At the LC-ωPBE-D3(BJ)/SMD//B3LYP-D4 with no outer waters level, the aqueous-phase ligand substitution [Mn(H2O)6]²⁺ + C2H3O2⁻ → [Mn(C2H3O2)(H2O)4]⁺ + 2 H2O (ligand, in any protonation state: acetate) (remark: the same calculation in ωB97M-V/SMD missed its lab check; the method's mean absolute error on like measurements is 8.8 log units) shows a log10 of the binding constant at 25 °C of 7.1.
According to ωB97M-V//ωB97X-D3(BJ), gaseous TaO2(OH) (name: hydroxodioxotantalum) (remark: not checked against measurements) has a vertical ionization energy of 10.37 eV, an adiabatic ionization energy of 9.94 eV, a vertical electron affinity of 2.23 eV, an adiabatic electron affinity of 2.35 eV and an anion vertical detachment energy of 2.55 eV.
According to HSE06 on r²SCAN geometries, a Zn atom (bonded to 5 O at 1.97 to 2.20 Å) in amorphous In-Ga-Zn oxide (In:Ga:Zn = 2:1:2) (defect-free, quenched sample 1) (remark: such values missed their lab check; a learned potential made the glass; the sign means little, as η is near 1) has a quadrupole coupling C_Q of ⁶⁷Zn of -23.3 MHz.
At the rev-vdW-DF2 level, the reaction Al(EtCp)(CH3)* → Al(EtCp)* + CH3* on Al-terminated RuAl(100) (remark: this method missed its lab check) shows an activation barrier from the adsorbed reactant of 1.37 eV.
According to HSE06 on r²SCAN+rVV10 geometries, polar orthorhombic (Pca21) Hf0.5Zr0.5O2 with Gd on 6.25% of the cation sites and compensating vacancies on 1.56% of the O sites ((111) epitaxial film, biaxial strain of +1%, alloy modelled by one Hf15Zr15Gd2O63 SQS, spatially uniform switching via a tetragonal structure) (remark: not checked against measurements; the tetragonal structure is distorted) has a switching barrier of 45.6 meV per formula unit.
According to r²SCAN+rVV10, Cu(111) under 1.5% of biaxial tension has a work function of 4.88 eV.
At the rev-vdW-DF2 level, TaCl5 on a (2×2)-O overlayer at fcc hollows on Ir(111), θ_O = 1/4 ML (molecular adsorbate, areal density 0.98 nm⁻²) (remark: not checked against measurements; at best metastable, as a reacted form is lower in r2SCAN+rVV10; a bond of the surface opens) shows an adsorption energy (negative if bound) of -2.48 eV.
At the HISS level, a gallium interstitial in monoclinic gallium oxide (total spin moment of 1 μB in the +2 charge state and 0 μB in the +1 charge state) (remark: one charge is never the lowest (negative U); the host also self-traps holes; such values missed their lab check) shows an emission width at 0 K (hole capture at charge +1) of 0.58 eV.